{"compound": "(001) intermetallic Ag2Ni3Sn2 surface", "space_group": "C2/m", "system": "5.1 Å film", "method": "PBE", "mean distance to the nearest neighbour [Å]": 2.533, "distance between the film's outermost nuclei [Å]": 3.201, "shortest distance between two atoms [Å]": 2.473}
{"compound": "Bi2Sb2S3Te3", "system": "sheet", "method": "r2SCAN", "ionization potential [eV]": 5.52}